When ytterbium-doped tetragonal ZrO2 (space group P42/nmc) with Yb on 12.5% of its cation sites and compensating vacancies on 3.12% of its O sites (zero stress, one Zr28Yb4O62 special quasirandom structure (SQS)) is calculated with HSE06 (remark: not checked against measurements), the average high-frequency dielectric constant ε_∞ is 4.60.
When tetragonal P42/nmc ZrO2 with Ti substituting 6.25% of the cations (film constrained in plane to the (001) net of the polar phase, biaxially strained by -2%, own lowest-energy orientation, alloy modeled by one Zr30Ti2O64 SQS) is calculated with r²SCAN (remark: not checked against measurements; the tetragonal cell is distorted, and is tetragonal only on average), the average high-frequency dielectric constant ε_∞ is 5.08.
We ran HSE06 on La-doped polar orthorhombic ZrO2 (Pca2₁) with La on 6.25% of cation sites, compensating vacancies on 1.56% of O sites, and the dopants filling adjacent cation planes normal to b in turn (Zr30La2O63 cell at its equilibrium lattice parameters) (remark: not checked against measurements) and found that its average high-frequency dielectric constant ε_∞ is 4.63.
When vacancy-compensated Lu-doped Pca2₁ HfO2, Lu on 6.25% of cation sites and vacancies on 1.56% of O sites (zero stress, one Hf30Lu2O63 special quasirandom structure (SQS)) is calculated with PBEsol (remark: not checked against measurements), the average high-frequency dielectric constant ε_∞ is 5.07.